Simulation summary

La2Cd2PSbO2 (P4mm), neutral La vacancy (V_La) (site 1 of 2), supercell of 32 atoms / HSE06 / theoretical largest energy gap near the Fermi level: 1.603 eV / theoretical ε(lowest unoccupied) − ε(highest occupied): 0.000 eV
TlZnCl3 (Cc) / DD-PBE0 / theoretical largest energy gap near the Fermi level: 6.822 eV / theoretical ε(lowest unoccupied) − ε(highest occupied): 6.822 eV
trirutile zinc tantalate / M06 / theoretical largest energy gap near the Fermi level: 5.266 eV / theoretical ε(lowest unoccupied) − ε(highest occupied): 5.266 eV; vs experiment: ZnTa2O6 (Pbcn): band gap 4.36 eV
WMo3S4Se4 (Pmm2), neutral Se-on-Mo antisite (site 1 of 3), 24-atom cell / r2SCAN / theoretical largest energy gap near the Fermi level: 0.400 eV / theoretical ε(lowest unoccupied) − ε(highest occupied): 0.000 eV